DFT results

| crystal | symmetry | case | observed | functional | remark | result |
|---|---|---|---|---|---|---|
| ordered W0.5Mo0.5N | No. 58 | - | - | PBE | - | bulk modulus B0 367 GPa |
| (11-20)-oriented ordered Ge2.5Si1.5C surface | No. 160 | d_slab = 3.6 Å | - | PBEsol | - | surface energy per unit area 0.65 J m⁻² |
| Y2TaNbO8 | No. 3 | - | - | PBEsol | - | avg. distance from Ta to its 6 NNs 2.019 angstrom; avg. distance from Nb to its 6 NNs 2.022 angstrom |
| HfZr2TiO8 | No. 82 | - | - | PBEsol | - | calculated largest eigenvalue gap in the neighborhood of the Fermi level 3.340 eV; calculated HOMO-LUMO gap 3.340 eV |
| Zr2GeSiO8 | Cmm2 | neutral Zr vacancy (site 2 of 2), 24-atom cell | - | PBE | - | calculated largest eigenvalue gap in the neighborhood of the Fermi level 2.198 eV; calculated HOMO-LUMO gap 0.000 eV |
| ordered Mg2Si0.25Ge0.75 | No. 221 | - | - | LDA | - | GH 48.31 GPa; Young's modulus (Voigt–Reuss–Hill average) 113.8 GPa; maximum zone-centre vibrational frequency of the computational cell 346.6 cm-1; formation energy referenced to the Fm-3m phases of Mg2Si and Mg2Ge -0.045 meV/atom; ν_VRH 0.177; polycrystalline longitudinal elastic wave velocity vl 6.521 km s⁻¹ |
| Ge4SSeTe2 | P21/m | - | - | rev-vdW-DF2 | - | mean atomic volume 24.6 Å^3/atom |
| Cd2HgZn2S5 | No. 160 | substitutional Cu impurity at the Zn site (site 2 of 2), on 1 of 8 sublattice sites | - | r2SCAN | - | lattice parameter a 4.004 angstrom; c lattice constant 49.64 angstrom; doped-site bond distance d_avg, averaged over the 4 nearest neighbours 2.355 angstrom; relative change in volume per atom -0.522 % |
| chalcopyrite CuAlS2 | - | neutral Al on the Cu site, 32 atoms per supercell | - | r2SCAN | doubtful | total spin magnetic moment of the cell 0.222 μB; max. atomic spin moment ms 0.003 μB |
| B2 MnPd | No. 221 | substitutional Zn impurity at the Pd site, on 1 of 16 sublattice sites | - | PBEsol | - | lattice parameter a 3.051 angstrom; doped-site bond distance d_avg, averaged over the 8 nearest neighbours 2.632 angstrom; relative change in volume per atom 0.000 % |
| Ca4SiI3Br | No. 215 | - | - | PET-OMAD-S (machine-learned potential) | - | maximum zone-centre vibrational frequency of the computational cell 237.8 cm-1 |
| NaLaTi2O6 | I-42m | Ca substituting for Na, 1 in 4 | - | PET-OMat-S (machine-learned potential) | - | substitution energy E_sub -2.57 eV |
| (1 1 0)-oriented Mo surface | - | d_slab = 20.1 Å | Mo (Im-3m): mean surface energy = 1.96 J/m² (solid-vapor, at the melting point) | PBE | - | surface energy per unit area 2.93 J m⁻² |
| (1 0 0)-oriented Ti2Mo2CN surface | No. 44 | d_slab = 6.3 Å | - | PBE | - | electronic DOS in a window of about ±0.2 eV centered on the Fermi energy 1.045 states/eV per atom |
| YScIn2N4 | No. 160 | - | - | PBEsol | - | calculated largest eigenvalue gap in the neighborhood of the Fermi level 1.041 eV; calculated HOMO-LUMO gap 1.041 eV |
| (11-20)-oriented WZ GaAs surface | - | d_slab = 12.0 Å | GaAs (phase not stated): ionisation energy = 5.47 eV (photothreshold) | r2SCAN | - | ionization potential 5.26 eV |